First-principles data

Crystal; Space group; Case; Functional; Bader charge of the P atom in charge state 0 [e]
BiSbTe₃; P2/m; P_Bi center, an ordered alloy; r²SCAN+rVV10; -0.02